{"formula": "the reaction HCN* → CN* + H* on Ru(10-11)", "xc": "harmonic transition-state theory on r²SCAN+rVV10//rev-vdW-DF2", "remark": "the same calculation in rev-vdW-DF2 missed its lab check on barriers", "200 °C forward rate constant, log10(k/s⁻¹)": 9.7, "300 °C forward rate constant, log10(k/s⁻¹)": 10.3, "400 °C forward rate constant, log10(k/s⁻¹)": 10.8, "300 °C reverse rate constant per site at unit coverages, log10(k/s⁻¹)": 5.0, "base-10 logarithm of the reactive sticking coefficient at 300 °C": 0.0}
{"formula": "amorphous In-Ga-Zn oxide (In:Ga:Zn = 1:2:1)", "case": "O atom (bonded to 3 Ga at 1.82 to 2.06 Å), defect-free, quenched sample 3", "xc": "HSE06 on r²SCAN geometries", "remark": "such values missed their lab check; a learned potential made the glass", "electric quadrupole coupling constant C_Q of the O-17 nucleus [MHz]": 5.50}
{"formula": "amorphous phase of In-Ga-Zn-O with 3:2:1 cation stoichiometry", "case": "O atom (bonded to 3 In and 1 Ga; 2.70 Å from the defect) at interstitial H (charge -1; as a hydroxyl; nearest metals Ga at 2.4 Å, Zn at 2.6 Å, In at 2.7 Å, Ga at 2.8 Å and In at 2.9 Å)", "xc": "r2SCAN", "remark": "not checked against measurements; a learned potential made the glass; it may ionize in a larger cell; metals trap two of the electrons, and in HSE06 such forms are almost never as stable as charge +1; without the cell's charged background, about 0.2 eV higher per unit of positive charge; with the core hole its sign may differ", "O 1s BE shift (initial state only) vs. mean O BE of the defect-free film [eV]": 0.12, "initial-state O 1s core-level shift (CLS) from the same atom's binding energy in the pristine structure [eV]": 0.27}
{"formula": "the reaction 3 Ir(EtCp)(cod)(g) + 5 SiH3CH3(g) → Ir3Si5(s) + 3 cyclo[C(CHCH3)CHCHCHCH](g) + 3 CHCCCH(g) + 17/2 C2H2(g) + 23 H2(g)", "case": "cod: 1,5-cyclooctadiene", "xc": "r²SCAN+rVV10//rev-vdW-DF2", "remark": "this method missed its lab check, putting depositions too far uphill", "electronic energy change of the reaction, ΔE [eV]": 39.68, "Gibbs free energy change at 200 °C for gaseous reactants and products each at 1 bar [eV]": 14.91, "Gibbs free energy change at 300 °C for gaseous reactants and products each at 1 bar [eV]": 10.70, "Gibbs free energy change at 400 °C for gaseous reactants and products each at 1 bar [eV]": 6.41}
{"formula": "unsupported 6-cation-layer (001) slab cleaved from ferroelectric o-HfO2 (Pca21)", "case": "polar c axis, 1×2 cell, 2 OH⁻ on the P+ face and 2 H⁺ on the P− face, 2 Dy_Hf + 1 V_O per 52 Å² cell, Dy in the outermost cation layer of the P+ face", "xc": "r²SCAN+rVV10", "remark": "not checked against measurements; includes a lasting rearrangement of the host", "⟨ECoN⟩ of Dy": 5.7, "⟨d_bond⟩ of Dy [angstrom]": 2.284, "average Bader charge of Dy [e]": 2.13, "shortest Dy–Dy distance [angstrom]": 3.67, "smallest separation between dysprosium and a vacant oxygen site [angstrom]": 2.45, "avg. bond-vector change (far from dopants) [angstrom]": 0.02}
{"formula": "free pair of neutral antimony and hafnium atoms", "case": "pair energy minus the sum of the isolated-atom energies, lowest state found", "xc": "scalar-relativistic ωB97M-V", "remark": "not checked against measurements; lacks spin-orbit coupling, which matters here", "interaction energy ΔE_int at 1.8 Å [eV]": 9.232, "interaction energy ΔE_int at 2 Å [eV]": 2.085, "interaction energy ΔE_int at 2.2 Å [eV]": -1.074, "interaction energy ΔE_int at 2.4 Å [eV]": -2.114}
{"formula": "substitutional P at the Si site 2.6 Å below the Si-terminated (011) surface of MnP-type RhSi", "case": "axis convention b < a < c", "xc": "r²SCAN+rVV10 on rescaled rev-vdW-DF2 geometries", "remark": "the same calculation in rev-vdW-DF2 missed its lab check on pure metals", "formation energy of substitutional P at the Si site relative to PH3(g) − 3/2 H2(g) and Si(s) [eV]": 0.11, "segregation energy E_seg with respect to the same type of site at a depth of 4.2 Å (negative if this site is favoured) [eV]": 0.14}
{"formula": "sinoite (disilicon dinitride oxide)", "case": "antisite N on the O sublattice neighboring an O vacancy defect (NO–VO), charge +2, spin 1/2, about Cs symmetry, nucleus: Si with 1 O at 1.62 Å and 3 N at 1.71 to 1.73 Å, 3.88 Å from the atom with the most spin, mean of 2 alike", "xc": "DD-PBE0 on HSE06 geometries", "remark": "the isotropic part lacks core polarization", "²⁹Si Fermi contact term [MHz]": 1.31, "axial spin-dipolar term b of the ²⁹Si A-tensor (A∥ = a_iso + 2b) [MHz]": -0.30}
{"formula": "gaseous CFCl3", "xc": "PBE0-D3(BJ)", "electric dipole moment [D]": 0.39, "highest occupied molecular orbital (HOMO) energy [eV]": -9.14, "calculated HOMO-LUMO energy gap [eV]": 7.77, "E_ZPE [kJ/mol]": 29.8, "standard molar entropy at 298 K [J/(mol K)]": 310, "harmonic wavenumber of the strongest infrared band [cm⁻¹]": 841}
{"formula": "Sn-doped monoclinic HfO2 (P21/c) with 6.25% of cation sites substituted", "case": "on a (111) polar-phase template at +2% epitaxial strain, in its own energetically favored orientation, one Hf30Sn2O64 quasirandom configuration", "xc": "r²SCAN+rVV10", "mean BEC of Sn [e]": 4.55, "mean BEC of Hf [e]": 5.15, "mean BEC of O [e]": -2.56}
{"formula": "Ir_4 cluster on β-Si3N4(10-10) with 4.5 NH2 and 4.5 NH groups per nm²", "case": "most stable structure located, not reacted with the substrate", "xc": "HSE06+D3(BJ)//r²SCAN+rVV10", "remark": "the same calculation in r2SCAN+rVV10 missed its lab check; may include a change of the surface itself; an atom lies within the surface; rests on an intact structure that is metastable against reacting with the surface", "Eb = (E_slab + n E_atom − E_cluster/slab)/n [eV]": 4.18, "ΔE of fission into supported clusters of size 2 and 2 [eV]": 3.85}
{"formula": "FCN → CN + F (gas phase)", "case": "parent molecule: cyanogen fluoride", "xc": "B2GP-PLYP-D3(BJ)//ωB97X-D3(BJ)", "remark": "not checked against measurements", "ΔE_diss(0 K) [eV]": 5.35}
{"formula": "2H-WS2", "sg": "P63/mmc", "case": "Mn on W's site", "xc": "HSE06", "remark": "less sure for a partly filled d or f shell; a charge may not be stable; this method missed its lab check", "(+/0) thermodynamic transition level above the valence band edge [eV]": 0.01, "(+/0) thermodynamic transition level below the conduction band edge [eV]": 1.58}
{"formula": "α-cristobalite SiO2(101) with 4.9 single Si-OH groups per nm²", "case": "reaction O-Hf(C5H5)(NMe2)2* + H2 → O-HfH(C5H5)(NMe2)* + HNMe2 (co-reactant's ligand exchange; following O-H* + HfCp(NMe2)3 → O-Hf(C5H5)(NMe2)2* + HNMe2; the grafted Hf is bonded to one O of the surface), lateral cell area of 1.63 nm²", "xc": "HSE06-D3(BJ)//r²SCAN+rVV10", "remark": "not checked against measurements", "adsorption energy prior to reaction, negative for binding [eV]": -0.06}
{"formula": "isolated molybdenum adatom on an unsupported 2H-MoS2 monolayer", "xc": "HSE06", "thermodynamically stable charge state with the Fermi level at mid-gap [e]": 1, "stable charge state, max. [e]": 1, "lower limit of the stable charge-state range [e]": 0.00}
{"formula": "*AlH3 + *RhCl3 → *AlH3Cl + *RhCl2 on the mixed Al/Rh-terminated RhAl(110) surface", "xc": "rev-vdW-DF2", "remark": "this method puts whole depositions too far uphill", "energy of reaction with all species adsorbed separately [eV]": -1.14}